{"formula": "tetragonal NbPd6In", "sg": "#123", "xc": "r2SCAN", "theoretical density [g/cm^3]": 11.25, "energy above the convex hull of competing phases [meV/atom]": -10, "cohesive energy per atom [eV per atom]": 4.67, "total density of states (TDOS) at EF [per eV per atom]": 0.16}
{"formula": "monoclinic Ir4Si5", "sg": "#11", "xc": "r2SCAN", "E_f [eV per atom]": -0.72}